Relaxed structures from a DFT study of CH3CH2C adsorbed on Al/Cu-terminated η2-CuAl(001) (axes b < c < a)

They can include metastable forms and reference structures, such as a clean host or a free molecule. Learned potentials proposed many of the starting structures, and made any amorphous part.

A slab (Al60C3Cu55H5), relaxed in rev-vdW-DF2 with the first 80 atoms held:
123
Lattice="11.861 0 0 -5.7262 10.3872 0 0 0 30" pbc="T T F"
Al 3.222 1.439 6
Cu 5.719 1.651 6.026
Al -0.295 3.516 6
Cu 2.202 3.728 6.026
Al 8.048 5.594 6
Cu -1.315 5.806 6.026
Al 4.531 7.671 6
Cu 7.028 7.883 6.026
Al 1.013 9.749 6
Cu 3.511 9.961 6.026
Al 8.217 1.863 6.053
Al 4.699 3.94 6.053
Al 1.182 6.018 6.053
Al -2.335 8.095 6.053
Al 6.008 10.173 6.053
Cu 1.074 1.818 7.314
Cu 9.417 3.895 7.314
Cu 5.9 5.973 7.314
Cu 2.382 8.05 7.314
Cu -1.135 10.128 7.314
Cu 10.333 1.429 7.399
Cu 6.815 3.507 7.399
Cu 3.298 5.584 7.399
Cu -0.219 7.662 7.399
Cu -3.737 9.739 7.399
Al 5.745 1.694 8.638
Al 2.228 3.772 8.638
Al -1.29 5.849 8.638
Al 7.054 7.926 8.638
Al 3.536 10.004 8.638
Al 2.954 0.985 8.86
Al -0.563 3.063 8.86
Al 7.78 5.14 8.86
Al 4.263 7.217 8.86
Al 0.745 9.295 8.86
Al 0.163 0.276 9.083
Al 8.507 2.353 9.083
Al 4.989 4.431 9.083
Al 1.472 6.508 9.083
Al -2.046 8.586 9.083
Cu 7.436 0.541 10.321
Cu 3.919 2.618 10.321
Cu 0.401 4.696 10.321
Cu -3.116 6.773 10.321
Cu 5.227 8.851 10.321
Cu 4.834 0.152 10.406
Cu 1.317 2.229 10.406
Cu -2.201 4.307 10.406
Cu 6.143 6.384 10.406
Cu 2.625 8.462 10.406
Al 9.552 0.107 11.668
Cu 0.189 0.319 11.694
Al 2.686 0.531 11.72
Al 6.035 2.185 11.668
Cu 8.532 2.397 11.694
Al -0.832 2.608 11.72
Al 2.517 4.262 11.668
Cu 5.015 4.474 11.694
Al 7.512 4.686 11.72
Al -1 6.34 11.668
Cu 1.497 6.551 11.694
Al 3.995 6.763 11.72
Al -4.518 8.417 11.668
Cu -2.02 8.629 11.694
Al 0.477 8.841 11.72
Cu 7.404 0.486 12.982
Cu 3.886 2.564 12.982
Cu 0.369 4.641 12.982
Cu -3.148 6.718 12.982
Cu 5.195 8.796 12.982
Cu 4.802 0.097 13.067
Cu 1.284 2.175 13.067
Cu -2.233 4.252 13.067
Cu 6.111 6.33 13.067
Cu 2.593 8.407 13.067
Al 0.214 0.362 14.305
Al 8.557 2.44 14.305
Al 5.04 4.517 14.305
Al 1.523 6.595 14.305
Al -1.995 8.672 14.305
Al 5.81 1.758 14.518
Al -1.265 5.938 14.518
Al 7.095 7.979 14.528
Al 3.563 10.066 14.527
Al 2.252 3.813 14.552
Al 2.994 1.043 14.795
Al -0.534 3.128 14.796
Al 7.81 5.183 14.751
Al 4.296 7.274 14.766
Al 0.769 9.341 14.751
Cu 10.25 1.284 16.037
Cu -3.822 9.595 16.038
Cu 4.184 3.04 16.119
Cu 6.748 3.36 16.083
Cu 0.645 5.131 16.121
Cu 3.226 5.461 16.082
Cu -0.315 7.531 16.085
Cu 7.686 0.98 16.194
Cu -2.851 7.202 16.192
Cu 5.463 9.248 16.167
Al 8.975 3.043 17.147
Al 5.427 5.134 17.134
Al 1.876 7.23 17.136
Al -1.667 9.327 17.149
Al 0.456 0.769 17.269
Cu 2.955 1.185 17.339
Al 5.473 1.329 17.329
Cu -0.391 3.161 17.339
Cu 7.902 5.273 17.259
Al -1.478 5.433 17.329
Cu 4.35 7.364 17.287
Al 6.838 7.534 17.32
Cu 0.803 9.466 17.26
Al 3.297 9.624 17.319
Al 2.132 3.605 17.361
C 1.27 2.174 18.377
C 1.229 2.116 19.909
H 0.248 0.177 20.095
H 10.994 1.568 20.14
H 2.203 1.762 20.291
H 1.094 3.131 20.327
C 0.125 1.212 20.462
H 0.136 1.176 21.562

A slab (Al60C3Cu55H5), relaxed in rev-vdW-DF2 with the first 80 atoms held:
123
Lattice="11.861 0 0 -5.7262 10.3872 0 0 0 30" pbc="T T F"
Al 3.222 1.439 6
Cu 5.719 1.651 6.026
Al -0.295 3.516 6
Cu 2.202 3.728 6.026
Al 8.048 5.594 6
Cu -1.315 5.806 6.026
Al 4.531 7.671 6
Cu 7.028 7.883 6.026
Al 1.013 9.749 6
Cu 3.511 9.961 6.026
Al 8.217 1.863 6.053
Al 4.699 3.94 6.053
Al 1.182 6.018 6.053
Al -2.335 8.095 6.053
Al 6.008 10.173 6.053
Cu 1.074 1.818 7.314
Cu 9.417 3.895 7.314
Cu 5.9 5.973 7.314
Cu 2.382 8.05 7.314
Cu -1.135 10.128 7.314
Cu 10.333 1.429 7.399
Cu 6.815 3.507 7.399
Cu 3.298 5.584 7.399
Cu -0.219 7.662 7.399
Cu -3.737 9.739 7.399
Al 5.745 1.694 8.638
Al 2.228 3.772 8.638
Al -1.29 5.849 8.638
Al 7.054 7.926 8.638
Al 3.536 10.004 8.638
Al 2.954 0.985 8.86
Al -0.563 3.063 8.86
Al 7.78 5.14 8.86
Al 4.263 7.217 8.86
Al 0.745 9.295 8.86
Al 0.163 0.276 9.083
Al 8.507 2.353 9.083
Al 4.989 4.431 9.083
Al 1.472 6.508 9.083
Al -2.046 8.586 9.083
Cu 7.436 0.541 10.321
Cu 3.919 2.618 10.321
Cu 0.401 4.696 10.321
Cu -3.116 6.773 10.321
Cu 5.227 8.851 10.321
Cu 4.834 0.152 10.406
Cu 1.317 2.229 10.406
Cu -2.201 4.307 10.406
Cu 6.143 6.384 10.406
Cu 2.625 8.462 10.406
Al 9.552 0.107 11.668
Cu 0.189 0.319 11.694
Al 2.686 0.531 11.72
Al 6.035 2.185 11.668
Cu 8.532 2.397 11.694
Al -0.832 2.608 11.72
Al 2.517 4.262 11.668
Cu 5.015 4.474 11.694
Al 7.512 4.686 11.72
Al -1 6.34 11.668
Cu 1.497 6.551 11.694
Al 3.995 6.763 11.72
Al -4.518 8.417 11.668
Cu -2.02 8.629 11.694
Al 0.477 8.841 11.72
Cu 7.404 0.486 12.982
Cu 3.886 2.564 12.982
Cu 0.369 4.641 12.982
Cu -3.148 6.718 12.982
Cu 5.195 8.796 12.982
Cu 4.802 0.097 13.067
Cu 1.284 2.175 13.067
Cu -2.233 4.252 13.067
Cu 6.111 6.33 13.067
Cu 2.593 8.407 13.067
Al 0.214 0.362 14.305
Al 8.557 2.44 14.305
Al 5.04 4.517 14.305
Al 1.523 6.595 14.305
Al -1.995 8.672 14.305
Al 5.77 1.738 14.548
Al 2.252 3.859 14.518
Al -1.248 5.902 14.527
Al 7.08 7.989 14.527
Al 3.602 10.069 14.517
Al 2.988 1.048 14.795
Al -0.535 3.105 14.751
Al 7.812 5.194 14.766
Al 4.285 7.264 14.751
Al 0.786 9.353 14.795
Cu -0.306 7.518 16.038
Cu -3.822 9.595 16.037
Cu 7.699 0.964 16.119
Cu 10.264 1.282 16.085
Cu 4.16 3.054 16.119
Cu 6.741 3.38 16.085
Cu 3.201 5.454 16.084
Cu 0.664 5.125 16.192
Cu -2.884 7.167 16.164
Cu 5.475 9.289 16.191
Al 8.943 3.057 17.135
Al 5.393 5.153 17.134
Al 0.629 0.965 17.15
Al 1.849 7.251 17.151
Cu 3.128 1.084 17.339
Cu -0.443 3.196 17.26
Al 2.039 3.357 17.329
Cu 7.865 5.285 17.287
Al -1.506 5.457 17.322
Cu 4.321 7.387 17.26
Al 6.814 7.548 17.32
Al -1.765 9.065 17.276
Cu 0.749 9.494 17.338
Al 3.263 9.638 17.326
Al 5.635 1.512 17.351
C 4.794 0.062 18.377
C 4.798 0.061 19.911
H 6.848 0.736 20.214
H 5.639 2.05 20.204
H 3.794 0.334 20.283
H -0.738 9.427 20.291
C 5.827 1.01 20.527
H 5.792 0.995 21.628

A slab (Al60C3Cu55H5), relaxed in rev-vdW-DF2 with the first 80 atoms held:
123
Lattice="11.861 0 0 -5.7262 10.3872 0 0 0 30" pbc="T T F"
Al 3.222 1.439 6
Cu 5.719 1.651 6.026
Al -0.295 3.516 6
Cu 2.202 3.728 6.026
Al 8.048 5.594 6
Cu -1.315 5.806 6.026
Al 4.531 7.671 6
Cu 7.028 7.883 6.026
Al 1.013 9.749 6
Cu 3.511 9.961 6.026
Al 8.217 1.863 6.053
Al 4.699 3.94 6.053
Al 1.182 6.018 6.053
Al -2.335 8.095 6.053
Al 6.008 10.173 6.053
Cu 1.074 1.818 7.314
Cu 9.417 3.895 7.314
Cu 5.9 5.973 7.314
Cu 2.382 8.05 7.314
Cu -1.135 10.128 7.314
Cu 10.333 1.429 7.399
Cu 6.815 3.507 7.399
Cu 3.298 5.584 7.399
Cu -0.219 7.662 7.399
Cu -3.737 9.739 7.399
Al 5.745 1.694 8.638
Al 2.228 3.772 8.638
Al -1.29 5.849 8.638
Al 7.054 7.926 8.638
Al 3.536 10.004 8.638
Al 2.954 0.985 8.86
Al -0.563 3.063 8.86
Al 7.78 5.14 8.86
Al 4.263 7.217 8.86
Al 0.745 9.295 8.86
Al 0.163 0.276 9.083
Al 8.507 2.353 9.083
Al 4.989 4.431 9.083
Al 1.472 6.508 9.083
Al -2.046 8.586 9.083
Cu 7.436 0.541 10.321
Cu 3.919 2.618 10.321
Cu 0.401 4.696 10.321
Cu -3.116 6.773 10.321
Cu 5.227 8.851 10.321
Cu 4.834 0.152 10.406
Cu 1.317 2.229 10.406
Cu -2.201 4.307 10.406
Cu 6.143 6.384 10.406
Cu 2.625 8.462 10.406
Al 9.552 0.107 11.668
Cu 0.189 0.319 11.694
Al 2.686 0.531 11.72
Al 6.035 2.185 11.668
Cu 8.532 2.397 11.694
Al -0.832 2.608 11.72
Al 2.517 4.262 11.668
Cu 5.015 4.474 11.694
Al 7.512 4.686 11.72
Al -1 6.34 11.668
Cu 1.497 6.551 11.694
Al 3.995 6.763 11.72
Al -4.518 8.417 11.668
Cu -2.02 8.629 11.694
Al 0.477 8.841 11.72
Cu 7.404 0.486 12.982
Cu 3.886 2.564 12.982
Cu 0.369 4.641 12.982
Cu -3.148 6.718 12.982
Cu 5.195 8.796 12.982
Cu 4.802 0.097 13.067
Cu 1.284 2.175 13.067
Cu -2.233 4.252 13.067
Cu 6.111 6.33 13.067
Cu 2.593 8.407 13.067
Al 0.214 0.362 14.305
Al 8.557 2.44 14.305
Al 5.04 4.517 14.305
Al 1.523 6.595 14.305
Al -1.995 8.672 14.305
Al 2.252 3.859 14.519
Al -1.248 5.902 14.528
Al 7.08 7.989 14.527
Al 3.602 10.069 14.516
Al 5.769 1.737 14.55
Al 2.988 1.048 14.795
Al -0.535 3.105 14.751
Al 7.812 5.195 14.766
Al 4.285 7.265 14.751
Al 0.787 9.352 14.794
Cu -0.306 7.518 16.038
Cu -3.822 9.595 16.036
Cu 7.698 0.964 16.118
Cu 10.265 1.282 16.085
Cu 4.161 3.054 16.12
Cu 6.742 3.381 16.083
Cu 3.201 5.454 16.084
Cu 0.665 5.125 16.193
Cu -2.883 7.169 16.167
Cu 5.476 9.288 16.19
Al 0.629 0.965 17.15
Al 8.943 3.055 17.136
Al 5.393 5.152 17.135
Al 1.849 7.25 17.151
Cu 3.129 1.083 17.339
Cu -0.442 3.195 17.26
Al 2.039 3.357 17.329
Cu 7.866 5.285 17.287
Al -1.506 5.457 17.322
Cu 4.321 7.387 17.26
Al 6.814 7.547 17.32
Al -1.76 9.072 17.27
Cu 0.749 9.494 17.336
Al 3.263 9.637 17.323
Al 5.64 1.52 17.358
C 4.8 0.068 18.377
C 4.796 0.048 19.911
H 6.929 0.365 20.224
H 5.962 1.862 20.229
H 3.852 0.484 20.283
H -0.918 9.393 20.282
C 5.968 0.801 20.542
H 5.925 0.779 21.641

A slab (Al60C3Cu55H5), relaxed in rev-vdW-DF2 with the first 80 atoms held:
123
Lattice="11.861 0 0 -5.7262 10.3872 0 0 0 30" pbc="T T F"
Al 3.222 1.439 6
Cu 5.719 1.651 6.026
Al -0.295 3.516 6
Cu 2.202 3.728 6.026
Al 8.048 5.594 6
Cu -1.315 5.806 6.026
Al 4.531 7.671 6
Cu 7.028 7.883 6.026
Al 1.013 9.749 6
Cu 3.511 9.961 6.026
Al 8.217 1.863 6.053
Al 4.699 3.94 6.053
Al 1.182 6.018 6.053
Al -2.335 8.095 6.053
Al 6.008 10.173 6.053
Cu 1.074 1.818 7.314
Cu 9.417 3.895 7.314
Cu 5.9 5.973 7.314
Cu 2.382 8.05 7.314
Cu -1.135 10.128 7.314
Cu 10.333 1.429 7.399
Cu 6.815 3.507 7.399
Cu 3.298 5.584 7.399
Cu -0.219 7.662 7.399
Cu -3.737 9.739 7.399
Al 5.745 1.694 8.638
Al 2.228 3.772 8.638
Al -1.29 5.849 8.638
Al 7.054 7.926 8.638
Al 3.536 10.004 8.638
Al 2.954 0.985 8.86
Al -0.563 3.063 8.86
Al 7.78 5.14 8.86
Al 4.263 7.217 8.86
Al 0.745 9.295 8.86
Al 0.163 0.276 9.083
Al 8.507 2.353 9.083
Al 4.989 4.431 9.083
Al 1.472 6.508 9.083
Al -2.046 8.586 9.083
Cu 7.436 0.541 10.321
Cu 3.919 2.618 10.321
Cu 0.401 4.696 10.321
Cu -3.116 6.773 10.321
Cu 5.227 8.851 10.321
Cu 4.834 0.152 10.406
Cu 1.317 2.229 10.406
Cu -2.201 4.307 10.406
Cu 6.143 6.384 10.406
Cu 2.625 8.462 10.406
Al 9.552 0.107 11.668
Cu 0.189 0.319 11.694
Al 2.686 0.531 11.72
Al 6.035 2.185 11.668
Cu 8.532 2.397 11.694
Al -0.832 2.608 11.72
Al 2.517 4.262 11.668
Cu 5.015 4.474 11.694
Al 7.512 4.686 11.72
Al -1 6.34 11.668
Cu 1.497 6.551 11.694
Al 3.995 6.763 11.72
Al -4.518 8.417 11.668
Cu -2.02 8.629 11.694
Al 0.477 8.841 11.72
Cu 7.404 0.486 12.982
Cu 3.886 2.564 12.982
Cu 0.369 4.641 12.982
Cu -3.148 6.718 12.982
Cu 5.195 8.796 12.982
Cu 4.802 0.097 13.067
Cu 1.284 2.175 13.067
Cu -2.233 4.252 13.067
Cu 6.111 6.33 13.067
Cu 2.593 8.407 13.067
Al 0.214 0.362 14.305
Al 8.557 2.44 14.305
Al 5.04 4.517 14.305
Al 1.523 6.595 14.305
Al -1.995 8.672 14.305
Al 5.811 1.759 14.518
Al -1.265 5.937 14.518
Al 7.096 7.98 14.527
Al 3.563 10.066 14.528
Al 2.253 3.814 14.55
Al 2.996 1.043 14.795
Al -0.53 3.125 14.796
Al 7.809 5.183 14.751
Al 4.296 7.274 14.766
Al 0.768 9.342 14.751
Cu 10.249 1.285 16.038
Cu -3.825 9.597 16.037
Cu 4.182 3.042 16.121
Cu 6.747 3.36 16.085
Cu 0.642 5.131 16.119
Cu 3.225 5.461 16.083
Cu -0.316 7.532 16.083
Cu 7.684 0.98 16.192
Cu -2.853 7.204 16.193
Cu 5.462 9.248 16.166
Al 8.973 3.043 17.15
Al 5.426 5.134 17.136
Al 1.876 7.232 17.134
Al -1.667 9.329 17.146
Al 0.452 0.767 17.274
Cu 2.958 1.184 17.338
Al 5.471 1.329 17.329
Cu -0.389 3.16 17.34
Cu 7.902 5.274 17.26
Al -1.478 5.435 17.329
Cu 4.349 7.365 17.287
Al 6.837 7.535 17.32
Cu 0.804 9.466 17.26
Al 3.297 9.626 17.321
Al 2.125 3.603 17.357
C 1.291 2.158 18.378
C 1.272 2.101 19.911
H 0.239 0.189 20.113
H 2.017 0.069 20.153
H 2.183 2.572 20.326
H 0.426 2.703 20.291
C 1.16 0.683 20.474
H 1.128 0.682 21.574
